Simulation summary

| Formula | Method | r_min(Ge–C), leaving ligand, reactant [Å] | Longest Ge-C bond length to the leaving ligand in the reactant [Å] | Cumulative Wiberg-Mayer bond order of the leaving ligand to the remaining fragment | Total Bader charge of the departing ligand in the reactant complex [e] | Electronic dissociation energy to unrelaxed fragments [kJ mol⁻¹] |
|---|---|---|---|---|---|---|
| the gas-phase reaction Ge(MeCp)2 → Ge(MeCp) + MeCp | PBE0-D3(BJ) | 2.345 | 2.728 | 1.05 | -0.44 | 310 |